First-principles data

[r²SCAN] lanthanum in place of an tantalum atom in amorphous Ta₅₀Si₂₀N₃₀, mean over sites (remark: a learned potential made the glass): Bader charge on the La atom = 1.26 e, La Bader volume = 18.7 Å³, La magnetic moment = 0.0 μ_B, NN distance around La = 2.41 Å
[r²SCAN] an extra La atom in organosilicate glass (SiCOH) with one methyl group to each Si, charge +1, mean over cells' lowest sites (remark: the glass is a bond-switching model): Bader charge on the La atom = 2.11 e, net spin magnetization = 0 μ_B
[r²SCAN] tungsten silicide [I4/mmm, No. 139], La diffusion via vacancies, on Si's site, paired with a vacancy of Si: QB(La, TS) from Bader charge analysis = 0.81 e, μ(La) at the transition state = 0.0 μ_B, saddle-point relaxation volume = 16.9 Å³, minimum La-W distance at the transition state = 2.50 Å, minimum La-Si distance at the transition state = 2.73 Å
[r²SCAN] extra La atom in organosilicate glass (SiCOH) whose bridges are one-quarter CH₂, charge 0, mean over cells' lowest sites (remark: the glass is a bond-switching model): Bader charge on the La atom = 1.60 e, net spin magnetization = 1 μ_B
[r²SCAN] lanthanum interstitial in amorphous TaN, relaxed from the largest voids, mean over sites (remark: a learned potential made the glass): q_Bader(La) at the energy minimum = 1.54 e, La Bader volume at the local minimum = 17.8 Å³, magnetic moment of La at rest = 0.0 μ_B, relaxed NN distance around La = 2.39 Å
[r²SCAN] an extra La atom in amorphous Al2O3, charge +1, mean over cells' lowest sites (remark: a learned potential made the glass; charge or spin leaves the guest in some cells): Bader charge on the La atom = 2.18 e, net spin magnetization = 0 μ_B